Calculated properties

CoNiTe2 in P-3m1, No. 164, +1% uniaxial strain along [0001] by PBE → average DOS within approximately ±0.2 eV of the Fermi level 0.794 states/eV per atom, avg. Fermi velocity v_F 3.298 10⁵ m/s, elastic strain energy 0.671 meV per atom, σ (uniaxial, tension positive) 1.134 GPa
NbP in P-6m2, No. 187 by PBEsol → heat of formation -1.10 eV per atom
Mo3PtS8 in P-6m2 by PBE+D3(BJ) → average DOS within approximately ±0.4 eV of the Fermi level 0.250 states/eV per atom
Na3AuBr4 in I4/mmm, No. 139 by PW91 (remark: doubtful: it includes the strain energy of another functional's geometry) → heat of formation -1.24 eV per atom
Ge3Si5 in P3m1, No. 156, +1.8% shear strain between [1-100] and [11-20] by LDA (remark: doubtful: the gap is so narrow that the bands may be crossed or inverted) → computed E_g^dir 0.129 eV
Sr3Cd in Fm-3m, No. 225 by LDA+SOC → average DOS within approximately ±0.2 eV of the Fermi level 1.016 states/eV per atom, avg. Fermi velocity v_F 2.675 10⁵ m/s
InGa3Se3S in P3m1, No. 156 by r2SCAN+D3(BJ) → lattice parameter a 3.770 Å, c lattice constant 16.18 Å, crystal density 4.944 g/cm3, mean nearest-neighbour (NN) spacing 2.468 Å, min. Ga–1NN distance 2.391 Å, distance from gallium to the furthest atom in its first coordination sphere 2.611 Å
Al2PAs in P3m1, No. 156 by GW (G₀W₀@PBE) → computed band gap 2.39 eV